Simulation summary

crystal; space group; functional; mean atomic volume [Å³/atom]
orthorhombic YNi4Ge; Cmmm, No. 65; DFT (r2SCAN); 13.7
tetragonal FrNaCl2; P4/nmm, No. 129; r²SCAN+rVV10; 32.7